NdYN2 in Pna2_1 | r2SCAN | shear modulus μ 39 GPa | elastic modulus (E) 107 GPa